[r²SCAN+D3(BJ)] triclinic C6H6AlIO2 (P-1): volume = 12 A^3/atom
[TM] orthorhombic PbMgSn2S4 (Cmmm): volume = 23 A^3/atom
[DFT (r2SCAN)] orthorhombic CsMg3ZnPAs2 (Pmm2), -1% biaxial strain in the (010) plane: volume = 25 A^3/atom
[hybrid DFT (HSE06)] tetragonal AuCu2Hg (I-4m2): volume = 16 A^3/atom